Computed values

formula; symmetry; system; functional; result; expt.
orthorhombic Ta2TiMoS8; No. 25; -; r2SCAN+D3(BJ); V/N 19.0 Å³/atom; -
rock-salt sodium fluoride; No. 225; -; HSE06@PBE; computed energy band gap 8.24 eV; band gap = 11.6 eV (NaCl structure)
MgZn2Se3; P3m1; at 2 GPa; HSE06@PBE; computed energy band gap 2.52 eV; -
monoclinic ScGa3O6; No. 8; -; DFT-LDA; computed lowest direct bandgap 2.693 eV; -